Calculated properties

GePd₂Si(010) in Pmc2₁, 12.5 Å film / DFT (PBE) / DOS within ~0.2 eV of EF 0.430 states/eV per atom
BiTaSe4 in Cm / DFT-LDA / DOS within ~0.2 eV of EF 0.351 states/eV per atom